Simulation summary

1. amorphous In-Ga-Zn oxide (In:Ga:Zn = 2:3:1), O atom (bonded to 2 In and 1 Zn at 1.95 to 2.08 Å), defect-free, quenched sample 7: r2SCAN with semicore states (remark: such values missed their lab check; a learned potential made the glass) nuclear quadrupole coupling constant C_Q of ¹⁷O 5.31 MHz
2. amorphous In-Ga oxide (In:Ga = 2:1), O atom (bonded to 3 In and 1 Ga; to 2 In and 1 Ga without the defect; 2.34 Å from the defect) at an O vacancy with one H 4.3 Å away (charge -1; as H on metal; the missing O was bonded to 2 In and 1 Ga; the metals nearest to the vacant site are In at 1.8 Å, In at 2.0 Å, In at 2.2 Å, In at 2.3 Å and In at 3.8 Å): r2SCAN (remark: such values missed their lab check; a learned potential made the glass; it may ionize in a larger cell; metals trap two of the electrons, and in HSE06 such forms are almost never as stable as charge +1; the sign means little, as η is near 1) nuclear quadrupole coupling constant C_Q of ¹⁷O -2.82 MHz, asymmetry ηQ of the quadrupole coupling tensor 0.91
3. single Co adatom on fcc Co(111): transition-state theory on r2SCAN+rVV10 with RPBE's prefactor (remark: this method missed its lab check on barriers; only a scale, as the barrier is under 3 kT) single-path hopping rate in the most favourable direction at 25 °C 4.4e+11 s⁻¹, single-path hopping rate in the most favourable direction at 100 °C 6.3e+11 s⁻¹, single-path hopping rate in the most favourable direction at 250 °C 9.5e+11 s⁻¹, single-path hopping rate in the most favourable direction at 400 °C 1.2e+12 s⁻¹
4. TaCl5 on 4H-polytype SiC(0001) whose top Si atoms each carry one H, coverage 1.02 per nm², intact: r2SCAN+rVV10 (remark: not checked against measurements) Ead (negative values indicate attraction to the surface) -0.34 eV
5. Si3H8* dissociation to SiH3SiH2SiH2* + H* over I-precovered (5.9 nm⁻²), Si-terminated C54-TiSi2(111), 1.36 nm² cell: harmonic transition-state theory on RPBE//rev-vdW-DF2 (remark: the surface itself rearranges; an adsorbed state may be short-lived; the layer has a lower arrangement that the search missed; the layer rearranges into a higher form than its reference, and a lower one may exist) 300 °C reverse rate constant per site at unit coverages, log10(k/s⁻¹) 8.7
6. reaction Ru(acac)2(CO)2* + O* → Ru(CH3C(O)CHC(CH2)O)(acac)(CO)2* + OH* on Ru(10-11), acac: acetylacetonate: rev-vdW-DF2 (remark: this method puts whole depositions too far uphill) ΔEr (each adsorbed species calculated separately) -0.29 eV
7. bare Mo(110), band of the up-and-down vibration of H bonded to three Mo (mixed with the in-plane vibration of H bonded to three Mo; one mode per cell) at the reacting site after the step N2H4 → NHNH2* + H* (N2H4 dissociates at a bond to H), 1.1 nm² cell: PBEsol (remark: such values missed their lab check in r2SCAN+rVV10; the product may have lower forms) wave number (harmonic) 1168 cm⁻¹
8. zinc-blende InP, P–vacancy complex (P_In–V_In), charge -1, Cs symmetry, local vibrational mode: the 3rd highest of 10 found about its light atoms: r2SCAN (remark: further local modes may be missing) wave number within the harmonic approximation 366 cm⁻¹, ω_harm (64-site cell, 1 k-point) 368 cm⁻¹